* Sc3FeAg2 intermetallic (Cmmm): optB86b-vdW (remark: doubtful: it includes the strain energy of another functional's geometry) enthalpy of formation -0.25 eV per atom
* ZrGeSeTe3 (Cmc21), sheet, 1 layer: DFT (LDA) (remark: doubtful: it includes the strain energy of another functional's geometry) enthalpy of formation -0.56 eV per atom